Simulation summary

Crystal & Symmetry & Method & Absorption of a small sphere in water (400 to 700 nm) [μm²/μm³] & Absorption of a small sphere in water (700 to 1350 nm) [μm²/μm³] \\
\hline
Sc4 Se3 Si1 & I4/mmm, No. 139 & DFT-r2SCAN & 17 & 14 \\